Simulation summary

Task: estimate the GGA-PBEsol result for GaAl<sub>2</sub>As<sub>3</sub> (space group No. 12).
Answer: length of lattice vector a 6.430 Å, lattice parameter b 11.25 Å and lattice parameter c 3.735 Å

Task: estimate the GGA-PBEsol result for a sheet of Sc<sub>4</sub>COCl<sub>4</sub>.
Answer: length of lattice vector a 3.355 Å, lattice parameter b 5.815 Å and geometric thickness (center to center of the outermost atoms) 5.728 Å

Task: estimate the GGA-PBEsol result for AgHgTeI (space group No. 51).
Answer: length of lattice vector a 10.61 Å, lattice parameter b 4.951 Å, lattice parameter c 10.33 Å, density ρ 6.893 g cm⁻³, mean NN distance 2.744 Å and average nearest-neighbor distance around Ag (CN = 5) 2.826 Å

Task: estimate the GGA-PBE result for LiSbSn<sub>2</sub>O<sub>6</sub> (space group No. 146).
Answer: length of lattice vector a 5.631 Å and lattice parameter c 14.17 Å

Q: What does GGA-PBEsol give for HgZnSe<sub>2</sub> (space group No. 156)?
A: The length of lattice vector a is 4.145 Å, the lattice parameter c is 6.877 Å, the density ρ is 6.880 g cm⁻³, the mean NN distance is 2.503 Å and the minimum nearest-neighbour distance is 2.442 Å.

Q: What does GGA-PBEsol give for indium (space group No. 64)?
A: The length of lattice vector a is 5.144 Å, the lattice parameter b is 8.616 Å, the lattice parameter c is 5.024 Å, the density ρ is 6.849 g cm⁻³, the mean NN distance is 2.823 Å and the minimum nearest-neighbour distance is 2.823 Å.
When In (A6, I4/mmm) is measured, the density is 7.31 g/cm³ (298 K).

Task: estimate the DFT-LDA result for a germanium substitutional on tin (Ge<sub>Sn</sub>) in SnSi<sub>5</sub> (space group No. 12) (1 in 6).
Answer: length of lattice vector a 13.05 Å, lattice parameter b 3.930 Å, lattice parameter c 11.14 Å, mean dopant-site bond length (CN = 4) 2.386 Å and volumetric strain based on volume per atom -1.308 %

Task: estimate the GGA-PBEsol result for Zn substituting for B in BAl3As4 (space group Amm2) (1 in 4).
Answer: length of lattice vector a 3.886 Å, lattice parameter b 7.752 Å, lattice parameter c 11.13 Å, mean dopant-site bond length (CN = 4) 2.494 Å and volumetric strain based on volume per atom 2.189 %

Q: What does GGA-PBE give for a cadmium substitutional (Cd<sub>Ag</sub>) (site 2 of 2) in 4H hexagonal elemental silver (1 in 36)?
A: The length of lattice vector a is 2.946 Å, the lattice parameter c is 9.550 Å, the mean dopant-site bond length (CN = 12) is 2.952 Å and the volumetric strain based on volume per atom is 0.351 %.

Task: estimate the PBE+D3(BJ) result for Hf<sub>2</sub>ZrS<sub>3</sub>Se<sub>3</sub> (space group No. 8).
Answer: length of lattice vector a 13.42 Å, lattice parameter b 3.668 Å, lattice parameter c 8.724 Å, density ρ 6.260 g cm⁻³, mean NN distance 2.577 Å and ∠(a, c) of the conventional cell 105.2 deg

Task: estimate the GGA-PBEsol result for beta-manganese dioxide (space group No. 136).
Answer: length of lattice vector a 4.376 Å and lattice parameter c 2.831 Å
Experimentally, it has a = 4.38, c = 2.856 Å (rutile type (C4)).

Task: estimate the GGA-PBE result for MgScGaO<sub>4</sub> (space group No. 160).
Answer: length of lattice vector a 3.333 Å, lattice parameter c 25.33 Å, density ρ 4.149 g cm⁻³, mean NN distance 1.991 Å and minimum nearest-neighbour distance 1.925 Å

Q: What does GGA-PBEsol give for lithium aluminide (space group No. 141) (under -0.75% of biaxial strain in the (001) plane)?
A: The length of lattice vector a is 4.436 Å and the lattice parameter c is 6.377 Å.

Task: estimate the GGA-PBEsol result for lithium iron(III) oxide (space group No. 166).
Answer: length of lattice vector a 2.797 Å, lattice parameter c 14.03 Å, density ρ 4.968 g cm⁻³, mean NN distance 1.959 Å and minimum nearest-neighbour distance 1.921 Å
When LiFeO2 (cubic, Fm-3m) is measured, the density is 4.368 g/cm³ (single crystal).

Task: estimate the r2SCAN meta-GGA result for Ga5PAs2Sb2 (space group R3m).
Answer: length of lattice vector a 4.114 Å, lattice parameter c 50.38 Å, density ρ 5.214 g cm⁻³, mean NN distance 2.477 Å and minimum nearest-neighbour distance 2.367 Å

Task: estimate the GGA-PBE result for an indium substitutional on aluminum (In<sub>Al</sub>) in wurtzite aluminum nitride (1 in 24).
Answer: length of lattice vector a 3.146 Å, lattice parameter c 5.052 Å, mean dopant-site bond length (CN = 4) 2.121 Å and volumetric strain based on volume per atom 1.819 %